Simulation summary

crystal & system & method & remark & stable charge across the gap of 4H-SiC [e] \\
\hline
an O vacancy with added 2 F near the interface of SiO2 on 4H-SiC(11-20) & 0.6 Å into the amorphous SiO2 from interface 1 & TASK & one site in one model; shallow levels aren't counted & 0.00 \\